DFT results

At the r2SCAN+D3(BJ) level, C14H8AuBi6O2 (P-1) (under 3 GPa) shows a volume per atom of 13.1 Å³ per atom. According to EAM (force field), intermetallic TiFe2Al (P4/mmm) (-1.5% biaxial strain parallel to (100)) has a volume per atom of 13.8 Å³ per atom. At the hybrid DFT (HSE06) level, ordered Hf0.5Zr0.25Ti0.25O2 (C2/m) (+1% biaxial strain parallel to (001)) shows a volume per atom of 12.0 Å³ per atom. According to hybrid DFT (HSE06), SiGe5N8 (Pm) has a volume per atom of 11.9 Å³ per atom.